Calculated properties

## gas-phase reaction SiH2I2 → SiHI + HI
ωB97M-V//PBE0-D3(BJ) results
remark: not checked against measurements
reaction enthalpy at 298 K: 246.5 kJ/mol

## flake-C10 adsorbed on Ir(211), flake-C10: two fused rings of six bare carbon atoms
RPBE//rev-vdW-DF2 results
remark: the same calculation in rev-vdW-DF2 missed its lab check
formation energy (against CH4(g) and H2(g)): 19.19 eV

## the reaction Al(N(CH3)2)(dmap)* → Al(dmap)* + N(CH3)2* on Al-terminated θ-CuAl2(001), dmap: 1-dimethylamino-2-propoxide
harmonic transition-state theory on RPBE//rev-vdW-DF2 results
remark: the saddle has no imaginary mode on a rigid slab
log10 of the forward rate constant in s⁻¹ (200 °C): 8.7
log10 of the forward rate constant in s⁻¹ (300 °C): 9.6
log10 of the forward rate constant in s⁻¹ (400 °C): 10.2
log10 of the backward rate constant in s⁻¹ (300 °C, per site at unit coverages): 8.3

## amorphous InGaZnO<sub>4</sub>, In atom (bonded to 6 O; 2.60 Å from the defect) at an O vacancy holding two H (charge +2; as one H on metal and a hydroxyl; the missing O was bonded to 2 In, 1 Ga and 1 Zn; nearest metals In at 2.0 Å, Zn at 2.1 Å, Ga at 2.3 Å, In at 2.8 Å and Zn at 3.2 Å)
r²SCAN results
remark: such values missed their lab check, which had only other elements; a learned potential made the glass
quadrupole coupling C_Q of ¹¹⁵In: 188 MHz
field-gradient asymmetry η: 0.59

## gas-phase dissociative ionization e⁻ + C3F8 → i-C3F7 + F⁺ + 2 e⁻, parent molecule: octafluoropropane
B2GP-PLYP-D3(BJ)//ωB97X-D3(BJ) results
remark: this method's mean absolute error is over its lab check's limit
thermochemical threshold energy at 0 K: 22.25 eV

## loss of one H atom from adsorbed RhH(PF<sub>3</sub>) to the Al/Rh-terminated RhAl(110) surface, leaving Rh(PF<sub>3</sub>)* and H*
optB88-vdW//rev-vdW-DF2 results
remark: the same calculation in rev-vdW-DF2 missed its lab check
activation barrier from the adsorbed reactant: 0.30 eV

## acetic acid adsorbed on Si(110), with one H on each top Si atom, coverage 0.80 per nm², intact
HSE06-D3//r2SCAN+rVV10 results
remark: not checked against measurements; at best metastable, as a reacted form is lower in r2SCAN+rVV10
adsorption energy (negative if bound): -0.26 eV

## amorphous Si<sub>2</sub>N<sub>2</sub>O functionalized with NH<sub>2</sub> at 1.7/nm², OH at 3.4/nm² and NH at 3.4/nm², reaction PH3 → PH2* + H* (with the H going to the surface's N or O, opening one of the surface's Si-N bonds), simulation cell cross-section 1.18 nm²
ωB97M-V//r2SCAN+rVV10 results
remark: r2SCAN+rVV10 missed its lab check on barriers; its edge-sharing tetrahedra may be unusually reactive; one patch of a glass that a learned potential made; the slab has a lower form
activation barrier (from the adsorbed state): 2.00 eV
transition-state energy (relative to the separated reactants): 1.63 eV